Computed values

crystal & space group & case & method & result \\
\hline
CrMoRu₆ & Pmm2 & - & PET-OMat-S (machine-learned potential) & minimum optical phonon frequency ω_min at the Γ point (imaginary modes negative) 111.6 cm^-1 \\
Y₂VAs₂O₂ & P-6m2 & P = 2.5 GPa & PBE & volume per atom 17.4 Å³/atom \\
MnFeNi₂ & Pmmm & under uniaxial strain of -3.6% in the [001] direction & PBE & volume per atom 11.6 Å³/atom \\
Ni₂Cu₂InGa & P-6m2 & - & PBE & E_form -0.04 eV atom⁻¹ \\